Calculated properties

r2SCAN predicts that a neutral Sb vacancy (next to 4 Al) in In3Al3As4Sb2 (space group Cm) (36-atom cell) has a mean outward NN displacement Δr around the defect of -0.107 angstrom and a displacement d_max of the most displaced host atom of 0.781 angstrom.
LDA gives the (100) surface of manganese palladium phosphide (MnPdP) (space group P4/nmm, tetragonal) (9.1 Å thick layer) a workfunction of 4.73 eV.